First-principles data

Crystal, Symmetry, Case, Theory, Remark, Result
Ir₂Sc₃Sn, No. 123, -, r²SCAN+D3(BJ)-ATM, -, density of states within about 0.2 eV of the Fermi level 0.366 states/eV per atom
Co4Ni, Immm, "(010) surface, 5.2 Å film", HSE12s, "doubtful: the cells may be in different spin or electronic states, so their differences needn't come from the stated change", density of states within about 0.2 eV of the Fermi level 0.168 states/eV per atom; spin polarisation near the Fermi level 33.00 %; largest spin moment on one atom 2.487 μB